Simulation summary

1. [MoCl(OH)(H2O)4]+ in aqueous media, octahedral, quartet: B3LYP-D4/C-PCM with 12 explicit outer waters mean bond length from Mo to Cl 2.432 Å, mean bond length from Mo to hydroxide 2.058 Å, mean bond length from Mo to water 2.184 Å, number of hydrogen bonds donated to the outer waters 8, number of hydrogen bonds accepted from the outer waters 5